1. amorphous gallium zinc oxide with an atomic Ga:Zn ratio of 1:1, metal with a share of the trapped electrons at an O vacancy holding one H (charge -1; with two electrons trapped on metals): LAK ΔSCF on r²SCAN geometries (remark: not checked against measurements; a learned potential made the glass; some sites may ionize in a larger cell; some sites aren't minima in HSE06; some sites include a lasting rearrangement of the glass) site-to-site variation (1σ) in the Zn 2p core-level shift across the 23 sites where the atom in question is Zn 0.35 eV
2. amorphous indium zinc oxide with an atomic In:Zn ratio of 1:3, nearest metal to an H on metal at an O vacancy holding one H (charge +1): r²SCAN ΔSCF (remark: not checked against measurements; a learned potential made the glass; some sites aren't minima in HSE06; some sites include a lasting rearrangement of the glass) site-to-site variation (1σ) in the Zn 2p core-level shift across the 20 sites where the atom in question is Zn 0.22 eV
3. amorphous In-Ga-Zn-O (In:Ga:Zn = 1:3:2), nearest metal to an H on metal at an O vacancy holding one H (charge +1): HSE06 ΔSCF on r²SCAN geometries (remark: not checked against measurements; a learned potential made the glass) site-to-site variation (1σ) in the Zn 2p core-level shift across the 4 sites where the atom in question is Zn 0.15 eV
4. amorphous indium zinc oxide with an atomic In:Zn ratio of 1:5, nearest metal to an H on metal at interstitial H (charge -1): r²SCAN ΔSCF (remark: not checked against measurements; a learned potential made the glass; some sites aren't minima in HSE06; some sites include a lasting rearrangement of the glass; most sites probably have a lower form) site-to-site variation (1σ) in the Zn 2p core-level shift across the 22 sites where the atom in question is Zn 0.26 eV